HSE06//r2SCAN+rVV10 predicts that alpha-cristobalite SiO2(101) initially bearing 4.9 × 10¹⁴ F/cm², with one O replaced by 2 F at each of 1.8 × 10¹⁴ sites/cm² (surface area of 1.63 nm² per cell) has a shift of the vacuum level from the unmodified surface (against the potential deep in the slab) of 0.09 eV.

rev-vdW-DF2 on r2SCAN+rVV10 geometries predicts that the reaction Nb-O + CH3OH → Nb-OCH3 + H-O of one molecule with one Nb-O bond in amorphous Nb2O5 (at one 3.39 Å bond picked for a low transition state, with the attacked Nb bonded to 5 O, and the leaving O to 2 Nb at angles of 113° and 134° to the bond) (remark: barely checked against measurements; a learned potential made the glass; other bonds change too; probably about 0.2 eV too low, to judge by coupled cluster on molecules; the search is unsure in glasses with a metal; the attacked bond doesn't fully break; counted from a lower form of the glass) has a transition-state energy (relative to the free gas and the empty glass) of -0.28 eV.

r2SCAN gives heavily Cd-doped InAlP2 (P-4m2) with 3.12% substitution on the Al sublattice (3.4×10²⁰ cm⁻³) (chemically ordered alloy, periodic neutral impurities, r2SCAN lattice of the undoped host, spin-orbit coupling neglected) (remark: not checked against measurements) a shift on doping of the lowest level into which the valence band edge splits of -0.328 eV, a spectral weight of the lowest level into which the valence band edge splits of 8 %, a shift on doping of the second-lowest level into which the valence band edge splits of 0.059 eV and a spectral weight of the second-lowest level into which the valence band edge splits of 90 %.

r2SCAN-D4//ωB97X-D3(BJ) gives the gas-phase insertion ZrCl4 + GeH2 → Zr(GeH2Cl)Cl3 (remark: the same calculation in ωB97M-V missed its lab check on transition metals' reaction enthalpies; the bond is only partly broken in the product) a reaction enthalpy at 298 K of -104.2 kJ/mol.

r2SCAN+rVV10 gives an F atom (bonded to Mo; one of 3 alike) of intact adsorbed MoF6 on F-terminated amorphous HfO2 (6.7 F nm⁻²) (surface concentration Γ = 0.84 nm⁻²) (remark: one small patch, and a learned potential made the glass; the surface is metastable, as it has a lower form; a bond of the surface opens) a bond length F-Mo of 1.85 Å and a height above the adsorbate-free surface's top heavy atom of -0.3 Å.

r2SCAN+rVV10 predicts that the band of the bend of OH bonded to Ga and In (mixed with the Hf-O stretch of OH bonded to Hf and In; the lower in wavenumber of 2 such; one mode per cell) at the reacting site before the step O-H* + O-HfCl3* → (O)2HfCl2* + HCl (earlier: HfCl4 binds at O-H and loses Cl as HCl) on a-InGaZnO4 (6.9 OH/nm²) (in-plane cell area of 1.2 nm²) (remark: not checked against measurements; one small patch, and a learned potential made the glass) has an infrared intensity (per cell, field normal to the surface) of 2.0 km/mol.

harmonic transition-state theory on RPBE//rev-vdW-DF2 predicts that TiI4* → TiI3* + I* on the Al-terminated Al3Ti(110) surface with 3.6 CH3CH(CH2)CH3/nm² preadsorbed (in-plane cell area 1.4 nm²) (remark: it may split as it lands; may be too fast, as any rise to the separated fragments isn't counted; the reactant is unbound in this method, so this means little) has a log10 of the forward rate constant in s⁻¹ (200 °C) of 0.0, a log10 of the forward rate constant in s⁻¹ (300 °C) of 2.2 and a log10 of the forward rate constant in s⁻¹ (400 °C) of 3.7.

LDA predicts that polar orthorhombic (Pca21) Hf0.5Zr0.5O2 with C on 3.12% of the anion sites and compensating vacancies on 3.12% of the O sites (0 GPa, Hf16Zr16C2O60 quasirandom supercell, single configuration) (remark: not checked against measurements) has a theoretical band gap (counting any defect levels) of 2.2 eV.

r2SCAN+rVV10 gives cubic zinc-blende Zn0.67Mg0.33O with La substituted on 4.17% of the cation sites and 2.08% of the cation sites left vacant for charge compensation (0 GPa, Zn29Mg16La2O48 quasirandom supercell, single configuration) (remark: not checked against measurements) an energy relative to the wurtzite phase of 39.6 meV per formula unit.

DD-r2SCAN predicts that Ga on Si's site next to S on Si's site in diamond cubic Si [Fd-3m] (net spin 0 μB at charge +1 and 1 μB at charge 0) (remark: such barriers missed their lab check, and real ones can be far lower) has a Marcus capture barrier (electron capture at charge +1) of 0.24 eV.

r2SCAN predicts that an Al-on-Si substitution next to a F-on-O substitution in sinoite (Si2N2O) (charge 0, atom: Al with 3 N at 1.79 to 1.80 Å and 1 F at 1.83 Å, part of the defect) has a Bader charge of Al (ground state) of 2.44 e.

RPBE//rev-vdW-DF2 predicts that (CH3)2NNH2(a) → N(CH3)2(a) + NH2(a) on Ir(111) precovered with 2.9 × 10¹⁴ PF3/cm² (in-plane cell area 1.03 nm²) (remark: any barrier to entering the layer is left out) has an energy of the transition state relative to the gas-phase reactant of -0.14 eV.

r2SCAN+rVV10 + harmonic transition-state theory on rescaled r2SCAN geometries and vibrations predicts that B migration by the interstitial mechanism in V [Im-3m] (remark: the same calculation in r2SCAN missed its lab check on diffusivities; run without spin, though r2SCAN would give the crystal moments) has a log10 of the diffusivity in m²/s (100 °C) of -13.5, a log10 of the diffusivity in m²/s (400 °C) of -10.1, a log10 of the diffusivity in m²/s (800 °C) of -8.6, an activation energy of diffusion (Arrhenius slope at 400 °C) of 0.56 eV and a log10 of the diffusion prefactor D0 in m²/s (400 °C) of -6.0.

CCSD(T)//ωB97X-D3(BJ) predicts that the homogeneous gas-phase protolytic reaction between RhCl3 and PH3 producing Rh(PH2)Cl2 and HCl (remark: the same calculation in ωB97M-V missed its lab check on activation energies; the saddle lies below the separated products; a ground state's spin is unsure; its basis overbinds saddles with such heavy atoms, so the barrier is probably too low) has an activation enthalpy at 298 K (from separated reactants, singlet path) of -86.4 kJ/mol.

RPBE//rev-vdW-DF2 gives the reaction RhCp(CO)2* → RhCp(CO)* + CO* on Rh(211) precovered with 11.2 H per nm² (in-plane cell area 1.78 nm²) an energy of the transition state relative to the gas-phase reactant of -1.02 eV and an energy of the transition state less that on the clean surface, both relative to the gas of 1.43 eV.

HSE06 on r2SCAN geometries predicts that S dopant on the C sublattice at the Si-core Lomer dislocation (pure edge) in cubic C1 Si1 [F-43m] (Burgers vector 1/2⟨110⟩, line along ⟨110⟩, glide plane (001), core structure: 5/7 ring, one defect per 12.3 Å of line) (remark: not checked against measurements; the crystal between the cell's cores is strongly sheared) has a most stable charge state (at the core, Fermi level at mid-gap) of 2 e, a most stable charge state (in the bulk, Fermi level at mid-gap) of 2 e and a transition level above the bulk valence band (+2/+1, at the core) of 1.90 eV.

HSE06 on r2SCAN geometries predicts that a Zn atom (bonded to 4 O; 3.71 Å from the defect) at an O vacancy with one H 2.2 Å away (charge -1; as H on metal; the missing O was bonded to 1 Ga and 3 Zn; the metals nearest to the vacant site are Zn at 1.5 Å, Zn at 1.9 Å, Zn at 2.1 Å, Ga at 2.3 Å and Ga at 3.4 Å) in a-GaZnO (Ga:Zn = 1:1) (remark: such values missed their lab check; a learned potential made the glass; the structure isn't a minimum in HSE06; metals trap two of the electrons; the sign means little, as η is near 1) has a quadrupole coupling C_Q of ⁶⁷Zn of -13.7 MHz.

HISS gives a Si vacancy with 4 N in place of 4 C beside it near the interface of nitrided SiO2 on the polar faces of 4H-SiC (3.2 Å into the 4H-SiC from interface 1, the Si face, (0001), of 4H-SiC against nitrided SiO2) (remark: one site in one model; the same calculation in HSE06 missed its lab check) a transition level above valence band of 4H-SiC (+2/0) of 1.00 eV.

r2SCAN+rVV10 gives a surface Ti atom (bonded to 5 N, and to Al of the adsorbate; 0.2 Å below the adsorbate-free surface's top heavy atom) beside the adsorbed product of the step AlMe2(OiPr) → AlMe(OiPr)* + Me* on bare TiN(100) (coverage 0.86 per nm²) (remark: the program warned about the relaxation's electronic state; the product may have lower forms) a shortest bond length Ti-N of 1.99 Å, a longest bond length Ti-N of 2.24 Å and a bond length Ti-Al (to the adsorbate) of 2.52 Å.

r2SCAN+rVV10 predicts that a near-interface Si dangling bond backed by three O, SiO2 on Si(110) (4.3 Å into the amorphous SiO2 from interface 2, total charge 0, reaction: Si• + NH3 → Si-NH2 + H) (remark: one path at one site in one model; the bonds that change differ from those named; not checked against measurements) has an energy of the transition state relative to the neutral dangling bond alone and NH3 in the gas of -0.16 eV and an energy of the final state relative to the neutral dangling bond alone and NH3 in the gas of -0.41 eV.

r2SCAN gives an undercoordinated Si atom with three Si neighbours near the interface of a HfO2/SiO2 stack on Si(001) (0.6 Å into the Si from interface 4, the lower (001) face of Si against SiO2, total charge 0, reaction: Si• + HF → Si-F + H) (remark: one path at one site in one model; not checked against measurements) a reaction energy from separated reactants to separated products of 0.51 eV.

HSE06 ΔSCF on r2SCAN+rVV10 geometries gives a C atom (in C11H24N3Zr; bonded to H, 2 C and Zr; one of 5 alike) of reacted ZrCp(NMe2)3 (turned into C11H24N3Zr (with H from the slab, on O)) on OH-terminated amorphous Al2O3 (7.2 OH nm⁻²) (surface concentration Γ = 0.45 nm⁻²) (remark: not checked against measurements; one small patch, and a learned potential made the glass; the surface is metastable, as it has a lower form; other products may be lower) a core-level C 1s binding-energy shift (relative to C bonded to H, 2 C and Zr in gaseous ZrCp(NMe2)3) of 0.54 eV.

PBEsol predicts that the band of the Mo-O stretch of O bonded to three La and Mo (mixed with the symmetric La-O stretch of O bonded to three La and Mo; one mode per cell) at the reacting site after the step O-H* + MoO2Cl2 → O-MoO2Cl* + HCl on hydroxylated (0001) surface of hexagonal La2O3 with 10.0 OH groups per square nanometer (in-plane cell area of 1.2 nm²) (remark: not checked against measurements; one of several forms of this termination; the product may have lower forms) has an infrared intensity (per cell, field normal to the surface) of 66 km/mol.

r2SCAN+rVV10 predicts that the band of the Hf-Cl stretch of Cl bonded to Hf (mixed with the wag of NH2 bonded to Si; the higher in wavenumber of 2 such; 2 modes per cell) at the reacting site after the step N-H* + HfCl4 → N-HfCl3* + HCl on β-Si3N4(10-10) functionalized with NH2 at 4.5/nm² and NH at 4.5/nm² (in-plane cell area of 1.3 nm²) (remark: such values missed their lab check in r2SCAN+rVV10; the product may have lower forms; less sure, as it couples to atoms that were held) has a harmonic wavenumber of the band's lowest mode of 376 cm-1 and a harmonic wavenumber of the band's highest mode of 384 cm-1.

r2SCAN gives an Y-on-Hf substitution in cubic C1 Hf1 [Fm-3m] a Bader charge of Y of 1.76 e, a magnetic moment of Y of 0 μB, a relaxation volume of 6.0 Å³ and a shortest Y-C distance of 2.40 Å.

HSE06 on r2SCAN geometries gives Zn2SnO4 (P4122) with F on 6.25% of the O sites (3.1×10²¹ cm⁻³) (periodic array of neutral dopants, site beside 3 Zn and 1 Sn, at the undoped r2SCAN lattice, site symmetry 1, no spin-orbit coupling) (remark: this method missed its lab check; another form is close in energy, and other methods may prefer it; the Fermi level is uncertain) a Fermi level above the valence band edge of 4.718 eV and a rise of the absorption edge of 1.492 eV.

r2SCAN predicts that an In atom (bonded to 6 O at 2.11 to 2.48 Å) in a-InZnO (In:Zn = 2:1) (quenched structure 8, no defects) (remark: such values missed their lab check, which had only other elements; a learned potential made the glass) has a quadrupole coupling C_Q of ¹¹⁵In of 157 MHz and a field-gradient asymmetry η of 0.40.

r2SCAN predicts that a metal with a share of the trapped electrons at an O vacancy holding one H (charge -1; with two electrons trapped on metals) in amorphous In-Ga-Zn oxide (In:Ga:Zn = 2:1:2) (remark: such values missed their lab check, which had only other elements; a learned potential made the glass; most sites may ionize in a larger cell; some sites aren't minima in HSE06; some sites include a lasting rearrangement of the glass; most sites are probably less stable than at charge +1) has a size of the quadrupole coupling C_Q of ¹¹⁵In (mean over 28 sites where that is In) of 258 MHz, a size of the quadrupole coupling C_Q of ¹¹⁵In (lowest of 28 sites where that is In) of 87 MHz, a size of the quadrupole coupling C_Q of ¹¹⁵In (highest of 28 sites where that is In) of 451 MHz, a scatter (1σ) of the size of the quadrupole coupling C_Q of ¹¹⁵In (over 28 sites where that is In) of 86 MHz, a size of the quadrupole coupling C_Q of ¹¹⁵In (mean over the 6 sites where it's bonded to 3 O) of 312 MHz and a size of the quadrupole coupling C_Q of ¹¹⁵In (mean over the 13 sites where it's bonded to 4 O) of 248 MHz.

harmonic transition-state theory on rev-vdW-DF2 predicts that the dissociation of adsorbed Rh(CH2CHCH2)(CO)2 into adsorbed Rh(CO)2 and CH2CHCH2 on the Al/Rh-terminated RhAl(110) surface bearing 4.0 C2H5 per nm² (in-plane cell area 1.01 nm²) (remark: this method missed its lab check on clean surfaces' barriers; DFT didn't follow the whole path; may be too fast, as any rise to the separated fragments isn't counted) has a log10 of the reaction probability per collision from the gas (300 °C, if the layer doesn't block it) of 0.0.

PBEsol on HSE06 geometries gives a N-on-O substitution next to a Ta-on-Zr substitution in m-ZrO2 (charge -1, spin 1/2, on the O site with 4 Zr at a mean 2.21 Å, about C1 symmetry, nucleus: Ta with 6 O at 2.06 to 2.26 Å and 1 N at 2.11 Å, part of the defect and with the most spin) (remark: transition-metal guests' couplings missed their lab check; the orbital term is left out, and may be large; the isotropic part lacks core polarization) an axial ¹⁸¹Ta hyperfine coupling b (A∥ = a + 2b) of 50.0 MHz.

r2SCAN-D4//ωB97X-D3(BJ) gives the homogeneous gas-phase protolytic reaction between NbHF4 and H2 producing NbH2F3 and HF (remark: the same calculation in ωB97M-V missed its lab check on transition metals' reaction enthalpies) a reaction enthalpy at 298 K of 178.1 kJ/mol.

DD-PBE0 on r2SCAN geometries predicts that one additional Co atom in a low-density amorphous SiO2 network (q = 0, mean over supercells) (remark: not checked against measurements; the glass is a bond-switching model; an electronic state is unsure) has a barrier to migrate 10 Å from its lowest site of 0.73 eV.